DFT results

| Formula | Symmetry | Method | Result |
|---|---|---|---|
| monoclinic Y2WCrC3 | Cm | r²SCAN | Y 4d orbital occupancy per atom 2.0; W 5d orbital occupancy per atom 4.7; Cr 3d orbital occupancy per atom 5.0; chromium 3d band centre (filled states only, Fermi level at zero) -2.54 eV; C 2p orbital occupancy per atom 3.3; carbon 2p band centre (filled states only, Fermi level at zero) -3.72 eV |
| orthorhombic WFeSi | Pnma | r²SCAN | W 5d orbital occupancy per atom 5.2; tungsten 5d band centre (filled states only, Fermi level at zero) -3.40 eV; Fe 3d orbital occupancy per atom 6.9; iron 3d band centre (filled states only, Fermi level at zero) -2.89 eV; Si 3p orbital occupancy per atom 3.0; silicon 3p band centre (filled states only, Fermi level at zero) -4.91 eV |
| monoclinic NpIBr6 | C2/m | r2SCAN+rVV10 | Np 6d orbital occupancy per atom 2.4; Np 5f orbital occupancy per atom 3.9; occupied Np 5f band centre relative to the VBM -1.06 eV; I 5p orbital occupancy per atom 4.8; occupied I 5p band centre relative to the VBM -1.06 eV; Br 4p orbital occupancy per atom 5.1 |
| monoclinic Ta2Ru2SbAs | Pm | r²SCAN | Sb 5p orbital occupancy per atom 3.5; occupied Sb 5p band centre relative to the VBM -3.86 eV; As 4s orbital occupancy per atom 1.5; occupied As 4s band centre relative to the VBM -11.71 eV; As 4p orbital occupancy per atom 3.6; occupied As 4p band centre relative to the VBM -3.96 eV |